Calculated properties

- MgInSi2Te6 (space group R3): RPBE (remark: on (0001)) RPBE potential of zero charge U_PZC 0.61 V, double-layer capacitance (RPBE) 12.9 μF/cm²